First-principles data

In3AlO6 (R-3), R3 order with 12% unlike pairs | MACE-MPA-0 (machine-learned potential) | volume: 12.1 Å³/atom
CuAl3 (P4/mmm) | MACE-MPA-0 (machine-learned potential) | volume: 15.1 Å³/atom